First-principles data

1. orthorhombic KFeHf2O6 [Pmmm]: PBE density of electronic states g(E) within roughly 0.2 eV on either side of the Fermi level 0.243 states/eV per atom, spin polarisation in the vicinity of the Fermi level -54.34 %, largest atomic spin magnetic moment 3.289 μB
2. monoclinic In5Sn [C2/m]: PET-OMat-S (machine-learned potential) (remark: doubtful: it relaxed to a cell whose proportions differ from the given one's by over 8%) cell volume per atom 27.8 Å³ per atom
3. CuAlCr4S8 [F-43m], +1% biaxial strain in the (111) plane: PBE net spin moment 0.85 Bohr magnetons per atom
4. rutile stannic oxide [P4_2/mnm], (110) plane strained biaxially by +1%: r2SCAN lowest optical phonon frequency at Γ (imaginary shown as negative) 130.2 cm^-1
5. orthorhombic ordered Hf0.25Zr0.75O2 [Pmmm]: PBE lattice parameter along the a axis 3.606 Å, cell parameter along the b axis 5.100 Å, c 7.213 Å, D_calc 7.261 g cm⁻³, mean NN distance 2.207 Å
6. monoclinic Si2GeO6 [C2], (001) plane strained biaxially by -3%: PBEsol conduction-band effective mass 0.51 m_0
7. tetragonal TaWAl6 [P4/mmm]: PBEsol cell volume per atom 15.2 Å³ per atom
8. cubic Li5AsO [F-43m]: MACE-MPA-0 (machine-learned potential) lowest optical phonon frequency at Γ (imaginary shown as negative) -160.4 cm^-1
9. tetragonal ordered Ca3AsCl1.5Br1.5 [P4mm]: PET-OMAD-S (machine-learned potential) formation enthalpy -1.96 eV per atom
10. NbOS [Cmmm], at 8 GPa: r2SCAN density of electronic states g(E) within roughly 0.2 eV on either side of the Fermi level 0.455 states/eV per atom
11. orthorhombic BaSrCoNiO5 [Pmmm]: PBE net spin moment 0.49 Bohr magnetons per atom
12. ZrSnS4, sheet, -0.5% biaxial strain in its plane: PBE mean NN distance 2.570 Å, geometric thickness (center to center of the outermost atoms) 2.949 Å, min. S–1NN distance 2.565 Å, longest S–X distance (X = first-shell neighbor) 2.648 Å